Computed values

inverse spinel CuGa$_2$O$_4$ in Imma, no. 74
functional: HSE06
remark: the magnetic order is undecided
net spin moment: 0.00 Bohr magnetons per atom

YSi in Cmcm
functional: r2SCAN
density: 4.45 g/cm3
energy relative to competing phases: 29 meV per atom
atomisation energy per atom: 5.27 eV/atom
DOS at the Fermi level: 0.56 per eV per atom
measured: YSi (BCr type, Cmcm): density = 4.54 g/cm³

Zr$_4$Pt$_2$C$_3$ in P-3m1, no. 164
functional: r2SCAN
mean atomic volume: 15.0 Å³/atom

CuAl$_7$Ta$_{16}$O$_{48}$ in Cmmm, no. 65
functional: r2SCAN
mean atomic volume: 10.8 Å³/atom

BaSrMgWO$_6$ in F-43m, no. 216
functional: r2SCAN
rigidity modulus: 88 GPa
elastic modulus (E): 219 GPa

BaB$_5$C$_2$N$_2$H$_3$ in Cm, no. 8
functional: HSE06
enthalpy of formation: -0.63 eV/atom

NaSrPd4Si4 in P4mm
functional: r2SCAN
density: 6.04 g/cm3
energy relative to competing phases: 80 meV per atom
atomisation energy per atom: 4.36 eV/atom
DOS at the Fermi level: 0.45 per eV per atom

BaCa$_8$Ga$_9$Ta$_3$Si$_6$O$_{42}$ in C2, no. 5
functional: r²SCANh
enthalpy of formation: -2.93 eV/atom

TaGe2 in P6222, dilute Ga solute
functional: r2SCAN
solution energy of Ga relative to its pure element: -0.29 eV
Ga solution enthalpy at saturation: -0.22 eV
change in crystal volume on incorporating a single gallium impurity: -0.1 Å³
excess of the dissolution enthalpy at saturation over its element-referenced value: 0.06 eV

Cs$_3$Pd$_4$Sn$_2$ in Fmmm, no. 69
functional: r²SCAN+rVV10
density: 4.85 g/cm3
energy relative to competing phases: 95 meV per atom
atomisation energy per atom: 3.29 eV/atom
DOS at the Fermi level: 0.55 per eV per atom

CrW$_2$N$_3$ in Cmcm, no. 63, (001) surface plane
functional: r2SCAN
WF: 6.13 eV

Ba3Mo2O9 in R-3c
functional: a learned potential, harmonic, on a structure that the potential relaxed and DFT didn't
frequency of the softest zone-centre optic mode with a machine-learning interatomic potential (negative when imaginary): 70 cm^-1
MLIP highest zone-center phonon frequency without the non-analytical correction: 850 cm^-1
lowest cell-doubling zone-boundary phonon frequency (MLIP, imaginary modes shown as negative): 43 cm^-1
MLIP minimum phonon frequency ω$_{min}$ (negative if imaginary, otherwise 0): 0 cm^-1
upper limit of the phonon spectrum predicted by an ML potential: 854 cm^-1
average phonon frequency from a machine-learning interatomic potential: 329 cm^-1

antifluorite K$_2$Se in Fm-3m, no. 225, arsenic on the selenium site
functional: the study of a defect (r²SCAN, along one configuration coordinate)
acceptor emission bandwidth at RT: 0.36 eV
Huang-Rhys factor of the defect: 23.6

TlCuZrS3 in Cmcm
functional: r2SCAN
mean atomic volume: 21.7 Å³/atom

Mg$_4$MnO$_4$N in I4/mmm, no. 139, (001) surface plane
functional: r2SCAN
remark: on the MnN side of (001), next to Mn and N
energy barrier for dissociating gaseous H$_2$ on the surface (r²SCAN): 0.75 eV
TS energy for H$_2$ bond scission calculated with the r2SCAN meta-GGA: 0.75 eV
r2SCAN energy of H$_2$ fragments coadsorbed on neighboring sites: -0.16 eV

HgSb$_2$O$_6$ in P-31m, no. 162
functional: HSE06
computed VBM–CBM gap: 2.17 eV

rutile-type ZnF$_2$
functional: r²SCAN+rVV10, averaged at 300 K
average hole effective mass: 2.86 m0

KLi$_2$Ti$_4$Si$_8$O$_{24}$ in P-1, no. 2
functional: r2SCAN
enthalpy of formation: -2.99 eV/atom

Hf2BN in R-3m, (01-15) surface
functional: r2SCAN
WF: 3.70 eV

AgCdAlTe$_3$ in Cm, no. 8
functional: r²SCAN+rVV10
rigidity modulus: 15 GPa
elastic modulus (E): 40 GPa

GaIr$_2$O$_6$ in P4$_2$/mnm, no. 136
functional: r2SCAN
enthalpy of formation: -1.23 eV/atom

Pt3Cu2Ga2 in Ibam
functional: r2SCAN
density: 13.93 g/cm3
energy relative to competing phases: 72 meV per atom
atomisation energy per atom: 4.79 eV/atom
DOS at the Fermi level: 0.34 per eV per atom

CuHgZnAlTe$_4$ in I-4, no. 82
functional: r²SCAN+rVV10
rigidity modulus: 22 GPa
elastic modulus (E): 58 GPa

KMo2O4 in C2/c
functional: r2SCAN
rigidity modulus: 45 GPa
elastic modulus (E): 119 GPa